Simulation summary

Si_C defect near the polar-face SiO2/4H-SiC interface, SiO2 on silicon-face (0001) 4H-SiC, site in the SiC 3.8 Å away from interface 1, with 4 nearest-neighbour Si
functional: HISS
remark: one site in one model; the same calculation in HSE06 missed its lab check
transition level above valence band of 4H-SiC (+1/0): 0.40 eV